[r2SCAN] YTi₄Rh₅ (P4/mmm): closest Ti–Rh contact distance = 2.58 angstrom, closest Y–Rh contact distance = 3.10 angstrom
[r2SCAN] FeSbSe (Pmn21): closest Fe–Se contact distance = 2.43 angstrom, closest Fe–Sb contact distance = 2.51 angstrom
[r2SCAN] SrIrCuGa (R3m): closest Ir–Ga contact distance = 2.49 angstrom, closest Cu–Ga contact distance = 2.55 angstrom, closest Sr–Cu contact distance = 2.98 angstrom
[r2SCAN] InGa₂Sn₄ (Cmmm): minimum Ga–Ga interatomic distance = 2.55 angstrom, closest Ga–Sn contact distance = 2.82 angstrom, closest In–Sn contact distance = 3.17 angstrom
[r2SCAN] Pd₈Al₂Si (C2/m): closest Pd–Si contact distance = 2.38 angstrom, closest Pd–Al contact distance = 2.46 angstrom
[r2SCAN] Sr₃Ca₂Mg₄ (P3̄m1): closest Ca–Mg contact distance = 3.38 angstrom, minimum Mg–Mg interatomic distance = 3.42 angstrom, closest Sr–Mg contact distance = 3.45 angstrom
[r2SCAN+rVV10] HgZrS2 (P2/m): closest Zr–S contact distance = 2.55 angstrom, minimum Hg–Hg interatomic distance = 3.06 angstrom
[r2SCAN] Ti₄SiC₂Sb (P6̄m2): closest Ti–C contact distance = 2.13 angstrom, closest Ti–Si contact distance = 2.69 angstrom, closest Ti–Sb contact distance = 2.88 angstrom
[r2SCAN+rVV10] KAgScTe₃ (P2₁/m): closest Ag–Te contact distance = 2.76 angstrom, closest Sc–Te contact distance = 2.90 angstrom, closest K–Te contact distance = 3.48 angstrom
[r2SCAN] LaNpN₃ (Imma): closest Np–N contact distance = 2.15 angstrom, closest La–N contact distance = 2.50 angstrom
[r2SCAN] K4AcNp3O12 (Im-3m): closest Np–O contact distance = 1.96 angstrom, closest Ac–O contact distance = 2.41 angstrom, closest K–O contact distance = 3.09 angstrom
[r2SCAN+rVV10] SO₂F₂ (P4₁2₁2): closest S–O contact distance = 1.41 angstrom, closest S–F contact distance = 1.54 angstrom
[r2SCAN] ordered VMn₂Ge₀.₅Si₀.₅ (P4/mmm): closest Mn–Si contact distance = 2.58 angstrom, closest V–Mn contact distance = 2.58 angstrom, closest Mn–Ge contact distance = 2.61 angstrom
[r2SCAN+rVV10] Cs₂CaCl₄ (I4/mmm): closest Ca–Cl contact distance = 2.66 angstrom, closest Cs–Cl contact distance = 3.40 angstrom
[r2SCAN] Mg4Cu3 (P6/mmm): minimum Cu–Cu interatomic distance = 2.50 angstrom, minimum Mg–Mg interatomic distance = 2.59 angstrom
[r2SCAN] Zr₂Mn₃Fe (Ama2): minimum Mn–Mn interatomic distance = 2.49 angstrom, closest Mn–Fe contact distance = 2.54 angstrom, closest Zr–Fe contact distance = 2.88 angstrom
[r2SCAN] Ca2Ni3GaGe4 (P-4m2): closest Ni–Ge contact distance = 2.34 angstrom, closest Ga–Ge contact distance = 2.52 angstrom, closest Ca–Ge contact distance = 3.09 angstrom
[r2SCAN] Ca₂Pt₄Al₃ (Cmce): closest Pt–Al contact distance = 2.53 angstrom, closest Ca–Pt contact distance = 2.96 angstrom
[r2SCAN] V₂Mn₂Ga (I4mm): closest V–Mn contact distance = 2.58 angstrom, closest Mn–Ga contact distance = 2.65 angstrom
[r2SCAN] Sc₄TiO₄Se₄ (C2/m): closest Ti–O contact distance = 1.93 angstrom, closest Sc–O contact distance = 2.06 angstrom, closest Ti–Se contact distance = 2.57 angstrom, closest Sc–Se contact distance = 2.90 angstrom
[r2SCAN+U] MnIrAsO₆ (P3̄1c): closest As–O contact distance = 1.85 angstrom, closest Ir–O contact distance = 1.96 angstrom, closest Mn–O contact distance = 2.16 angstrom
[r2SCAN+U+rVV10] Rb2TlMn2Cl7 (I4/mmm): closest Mn–Cl contact distance = 2.50 angstrom, closest Rb–Cl contact distance = 3.24 angstrom, closest Tl–Cl contact distance = 3.49 angstrom
[r2SCAN] Li2AcBS4 (I-42m): closest B–S contact distance = 1.95 angstrom, closest Li–S contact distance = 2.46 angstrom, closest Ac–S contact distance = 3.09 angstrom
[r2SCAN] CaRh₂Si₂ (I4/mmm): closest Rh–Si contact distance = 2.38 angstrom, closest Ca–Si contact distance = 3.15 angstrom